DFT results

[r2SCAN+rVV10] monoclinic Ca4NBr5 [C2/m]: main component V_zz of the EFG tensor at N = -1.13 ×10²¹ V/m², asymmetry parameter of the electric field gradient at N = 0.77, absolute value of eQV_zz/h at the nitrogen nucleus = 0.558 MHz, highest-frequency N NQR line = 0.525 MHz